At the PBEsol level, the step along [011] on the (100) surface of TiN in Fm-3m (unreconstructed, one layer high, from the vicinal (5 -1 1) surface with terraces 7.4 Å wide, second lowest-energy edge termination in PBEsol at midway chemical potentials, whose least coordinated atom is Ti with 3 neighbours, with 0.5 fewer N atoms per period than the crystal and its terraces would have) shows a drop in ledge energy per repeat length on geometry optimization of 245 meV, a number of missing neighbors within 2.53 Å per step period, in excess of those of the terraces of 2, a repeat distance along the step of 2.98 Å and a step height h of 2.11 Å.